DFT results

[HSE06 hybrid DFT] PbS, (001) slab, roughly 15 Å in thickness, outermost Pb sites occupied by Cd: ionization energy = 4.96 eV